Computed values

formula  symmetry  system  functional  result
SrPdIn  Pnma  neutral In vacancy, In-rich  r2SCAN meta-GGA  unrelaxed formation energy E_f 2.04 eV; total magnetic moment change ΔM 0.0 μB
gupeiite (Fe3Si)  -  neutral point defect Vac_Fe, 4a position, fractional coordinates 0, 0, 0, iron-rich environment  r2SCAN meta-GGA  unrelaxed formation energy E_f 1.51 eV; total magnetic moment change ΔM -0.3 μB
InSiTe3  P-31m  neutral point defect Vac_Si, Si-rich  r2SCAN+rVV10  unrelaxed formation energy E_f 3.58 eV; total magnetic moment change ΔM 0.0 μB
rutile-type RuO2  -  neutral point defect Vac_O, O-rich  r2SCAN meta-GGA  unrelaxed formation energy E_f 4.07 eV; total magnetic moment change ΔM 0.8 μB
sulvanite Cu3NbSe4  -  neutral point defect Vac_Se, Se-rich  r2SCAN meta-GGA  unrelaxed formation energy E_f 4.18 eV; total magnetic moment change ΔM 0.0 μB
MgCd2O3  Cmc21  neutral point defect Vac_Mg, Mg-rich  r2SCAN meta-GGA  unrelaxed formation energy E_f 9.79 eV; total magnetic moment change ΔM 2 μB
wolframite-type ScNbO4  P2/c  neutral Sc vacancy, Sc-rich  r2SCAN meta-GGA  unrelaxed formation energy E_f 16.45 eV; total magnetic moment change ΔM 1 μB
HfTiO4  P1  neutral O vacancy, site 1a at 0.26 0.57 0.16, O-rich  r2SCAN meta-GGA  unrelaxed formation energy E_f 6.24 eV